- Mg2TiO4 [P4122, tetragonal]: HSE06 volume 10.7 Å³/atom